Computed values

When Am(NO3)(SO4)·3H2O (P2_1/m) is calculated with r2SCAN+rVV10 shifted to the HSE06 gap, the direct absorption onset at α = 1 μm⁻¹ is 3.52 eV, the calculated optical absorption onset relative to E_g is 0.00 eV, the direct absorption onset at α = 10 μm⁻¹ is 7.80 eV, the optical absorption coefficient for vertical transitions at a wavelength of 589 nm is 0.00 per μm and the ideal solar cell efficiency for a 0.5 μm thick absorber with direct absorption only is 0.7 %.
When Cs3Rb2AgCl6 (C2/m) is calculated with r2SCAN+rVV10 shifted to the HSE06 gap, the refractive index in the long-wavelength limit is 1.63, the optical dielectric constant is 2.65, the n at 589 nm is 1.65, the long-wavelength birefringence is 0.007, the optical anisotropy Δn (589 nm) is 0.008 and the Abbe value is 46.